DFT results

Sn4PtS2Se8 (P3m1), neutral Se vacancy (site 7 of 8), 45-atom cell by GAM => calculated widest gap near the Fermi level 0.202 eV, calculated gap between filled and empty levels 0.202 eV